- FeAu3 in I4/mmm: SevenNet-l3i5 (machine-learned potential) enthalpy of formation 0.13 eV atom⁻¹
- AgCdAlS3 in Cm: HSE06 hybrid DFT enthalpy of formation -0.84 eV atom⁻¹
- Fe2Ga in I4/mcm: DFT (PBEsol) enthalpy of formation 0.10 eV atom⁻¹
- AlSbO3 in R3m: DFT (PBEsol) enthalpy of formation -2.19 eV atom⁻¹